Within DFT (PBE), Sn₃SiGe₄ in #156 (+3% uniaxial strain along [0001]) is found to have an average Poisson strain of -0.571 %.
Zr₃Cu₄Ge₂ in #189 (+1% uniaxial strain along [1-100]) was studied in DFT (PBEsol), where its average Poisson strain equals -0.301 %.